{"formula": "CoCuSb2", "sg": "P-3m1", "xc": "r²SCAN", "reflectance at 450 nm [%]": 49, "reflectance at 550 nm [%]": 53, "reflectance at 633 nm [%]": 59, "reflectance at 650 nm [%]": 60}